Calculated properties

1. Si vacancy near the SiO2/4H-SiC(1-100) interface, in 4H-SiC, 2.8 Å from interface 1, site coordinated by 4 C: HSE06 (remark: one site in one model; the defect moves or rebonds away from this site) total spin magnetization in charge state +2 0.00 μ_B, nearest C–C spacing across the vacancy for q = +2 1.51 Å